Task: estimate the DFT (PBEsol) result for Sb diffusion along the Σ11 (113)[1-10] symmetric tilt grain boundary in fcc Rh (remark: the same calculation in r2SCAN missed its lab check).
Answer: segregation energy relative to the most stable site in bulk Rh (negative = favourable) -0.35 eV